Simulation summary

We ran TASK on interstitial C near the interface of SiO2 on 4H-SiC(11-20) (0.7 Å into the amorphous SiO2 from interface 2, bonded to 1 C + 1 O at charge +2, bonded to 1 C + 1 O + 1 Si at charge -2) (remark: one site in one model; the same calculation in HSE06 missed its lab check) and found that its thermodynamic charge-state transition energy (+2/0) measured from the valence band top of 4H-SiC is 0.73 eV.